Computed values

| Formula | Symmetry | System | Theory | Remark | Result |
|---|---|---|---|---|---|
| TiB2 | P6/mmm | B-site Bi, element-rich limits at μi = μi(pure element) or where a vacancy formation energy reaches zero, other compounds neglected | DFT-r2SCAN | not checked against measurements; may not be converged with the cell's size | solution energy of Bi under Ti-rich conditions, relative to bulk Bi 10.72 eV; solution energy of Bi under B-rich conditions, relative to bulk Bi 12.40 eV |
| Zr | P63/mmc | C interstitial, lowest-energy site, C coordinated by 6 Zr, C from CH4 with H2 released | DFT-r2SCAN | this method missed its lab check on heats of solution | solution energy without ZPE correction -0.63 eV; ZPE-corrected solution energy -1.20 eV |
| HfB2 | P6/mmm | Hf-site Rh | optB86b-vdW on r2SCAN geometries | not checked against measurements; may not be converged with the cell's size | heat of solution of rhodium (references: bulk Rh and bulk Hf) 4.74 eV |
| NiSi2 | Fm-3m | interstitial V | PBEsol on r2SCAN geometries | not checked against measurements | heat of solution of V from bulk vanadium -0.69 eV |